[r2SCAN+rVV10] C16H22N2O20P4Zn3 (P-1): electrons per atom (filled shells, N 2p) = 3.4, band centre from the valence band top (filled shells, N 2p) = -6.85 eV, electrons per atom (filled shells, H 1s) = 0.5, band centre from the valence band top (filled shells, H 1s) = -6.27 eV, electrons per atom (filled shells, Zn 3d) = 10, band centre from the valence band top (filled shells, Zn 3d) = -4.00 eV
[r2SCAN] CaSc2Cu3 (P4/mmm): volume = 18 Å³ per atom